Calculated properties

## SnNa2Cl4F2 (C2/m, no. 12)
GGA-PBEsol results
remark: doubtful
hole mass (harmonic mean over directions): 2.141 m_e

## AuGaTeSe (I212121)
optB88-vdW results
remark: doubtful: the cell and its end members may not have kept one structure
energy of mixing from AuGaTe2 and AuGaSe2 in the I-42d structure: 12.35 meV/atom

## TiSi3C4 (R3m, no. 160)
r²SCAN results
volume: 11.0 Å³/atom

## MgTiGa2 (P4/mmm), +0.8% uniaxial strain along [001]
HSE results
theoretical band gap: 0.00 eV

## SnCd3Se4 (I-42m, no. 121), -1% [100] uniaxial strain
HSE results
remark: without LO-TO splitting
highest zone-center phonon: 171 cm-1

## CoRuVSi3 (R3m, no. 160), at a pressure of 12 GPa
WC results
density of states within about 0.2 eV of the Fermi level: 0.656 states/eV per atom

## HgRh2Nb (I4/mmm, no. 139)
SevenNet-l3i5 (machine-learned potential) results
remark: doubtful: it relaxed to a cell whose proportions differ from the given one's by over 8%
volume: 16.5 Å³/atom

## ScRhAu2 (P4/mmm)
PET-MAD-S 1.6 (machine-learned potential) results
remark: without LO-TO splitting
highest zone-center phonon: 219 cm-1

## Au2TlSb (R-3m, no. 166)
LDA results
remark: doubtful: it includes the strain energy of another functional's geometry
formation energy: 0.01 eV/atom

## Ga3BNSb3 (Amm2, no. 38)
vdW-DF2 results
elastic Debye temperature: 261.2 K

## Al3GaP2Sb2 (R3m, no. 160), shear strain of +1.2% between the [11-20] and [1-100] directions
HSE results
theoretical smallest direct gap: 0.490 eV
energy relative to the unstrained cell: 0.482 meV/atom
shear stress: 0.521 GPa

## LaNaTe2 (R-3m, no. 166)
GGA-PBEsol results
formation energy: -1.36 eV/atom